Task: estimate the DFT-PBE result for Mn (Fmmm) (at 15 GPa).
Answer: average DOS within approximately ±0.4 eV of the Fermi level 1.693 states/eV per atom and largest local magnetic moment (spin contribution) 1.086 μB
As measured, Mn (α (A12), I-43m) at ambient pressure has an ordered moment of 0.5 μB (for Mn, 24g1 site).

Q: What does MACE-MPA-0 (machine-learned potential) give for KBiSn2O6 (P4/mmm)?
A: The cell volume per atom is 13.7 Å³/atom.

Task: estimate the DFT-PBEsol result for ZrVP (Pnma) (-1.5% biaxial strain in the (100) plane).
Answer: average DOS within approximately ±0.4 eV of the Fermi level 0.493 states/eV per atom, elastic strain energy 7.925 meV/atom and average in-plane stress (tensile positive) -5.416 GPa

Q: What does r²SCAN+rVV10 give for NbMoNi6 (P-6m2) (remark: doubtful: it includes the strain energy of another functional's geometry)?
A: The enthalpy of formation is -0.14 eV per atom.

Q: What does DFT-PBE give for a 2D sheet of Hf3ZrSe8?
A: The EA is 5.02 eV.

Q: What does DFT (LDA) give for Nb2S3Te (P3m1) (remark: doubtful: it includes the strain energy of another functional's geometry)?
A: The enthalpy of formation is -1.04 eV per atom.

Q: What does DFT-PBEsol give for AlCoPtNi (Pmmm)?
A: The cell volume per atom is 12.3 Å³/atom.

Q: What does rSCAN give for PbSi2C2Sn (P3m1)?
A: The average DOS within approximately ±0.2 eV of the Fermi level is 0.252 states/eV per atom.

Q: What does GFN1-xTB (tight binding) give for Ge3Si (C2/m) (-3% biaxial strain in the (001) plane) (remark: without LO-TO splitting)?
A: The highest Γ-point phonon frequency is 461 cm⁻¹.

Q: What does MS2 give for a sheet of MoReS4 (+0.5% uniaxial strain in its plane, at right angles to a shortest lattice vector)?
A: The average DOS within approximately ±0.2 eV of the Fermi level is 0.541 states/eV per atom.

Q: What does PBE+SOC give for InGa3P2As2 (Amm2)?
A: The calculated direct band gap is 0.661 eV.

Task: estimate the SevenNet-0 (machine-learned potential) result for CrNiTe2 (P-3m1) (+1.5% uniaxial strain along [11-20]).
Answer: elastic strain energy -0.869 meV/atom and uniaxial tensile stress (negative in compression) -0.412 GPa

Task: estimate the DFT-PBEsol result for Cs2VPbBr6 (Fm-3m) (remark: without LO-TO splitting).
Answer: highest Γ-point phonon frequency 205 cm⁻¹

Q: What does DFT-PBEsol give for Mg3MnZn2O6 (P3m1) (P3m1 order with 12% unlike pairs)?
A: The calculated bandgap energy is 0.00 eV.

Task: estimate the PET-MAD-S 1.6 (machine-learned potential) result for ScInN2 (R-3m) (+1.5% uniaxial strain along [0001]).
Answer: cell volume per atom 12.0 Å³/atom

Q: What does DFT-PBE give for HfZr3S8 (P-4m2)?
A: The harmonic mean of the directional hole effective masses is 0.392 m0.

Q: What does PBE+U give for RbKV2F10 (Pmc2_1)?
A: The cell volume per atom is 16.5 Å³/atom.

Q: What does DFT-PBEsol give for half-Heusler HfCoBi (F-43m)?
A: The cell volume per atom is 19.1 Å³/atom.

Task: estimate the DFT-r2SCAN result for LaBiAl2O6 (P4/mmm) (remark: doubtful: it includes the strain energy of another functional's geometry).
Answer: enthalpy of formation -2.98 eV per atom

Q: What does GLLB-SC give for Ge2BiSb3Se8 (Cm)?
A: The calculated direct band gap is 0.494 eV.

Task: estimate the PBE+D3(BJ) result for SiO2 (I4_1/amd).
Answer: enthalpy of formation -2.62 eV per atom
In experiments on SiO2 (α quartz, P3121), the formation enthalpy is -910 kJ/mol, or -3.14 eV/atom (298 K).

Task: estimate the DFT-r2SCAN result for HfSnSe4 (Imma).
Answer: lowest optical phonon frequency at Γ (imaginary shown as negative) 26.33 cm⁻¹

Q: What does PET-OMAD-S (machine-learned potential) give for Pt3Hg (Pm-3m) (+1.6% biaxial strain in the (111) plane)?
A: The elastic strain energy is 5.753 meV/atom and the average in-plane stress (tensile positive) is 3.443 GPa.

Q: What does DFT-PBEsol give for LaLuAl2O6 (I-42m) (-1% biaxial strain in the (001) plane)?
A: The lattice parameter a is 5.178 angstrom, the cell parameter along the c axis is 7.560 angstrom, the theoretical density is 7.601 g/cm^3, the average nearest-neighbour interatomic distance is 1.980 angstrom, the shortest center-to-vertex distance in the Lu coordination polyhedron is 2.255 angstrom and the longest Lu–neighbour distance in the first coordination sphere is 2.255 angstrom.